DFT results

[PET-OMat-S (machine-learned potential)] Zr2CrB2 (space group P4/mbm) (remark: not the ground state): bulk elastic modulus = 171 GPa